According to DFT (PBEsol), BaSiSe3 (space group C2/m) has a volume of 27.7 Å³/atom. According to AM05, BaRh2Sn (space group R-3m) has a volume of 24.8 Å³/atom.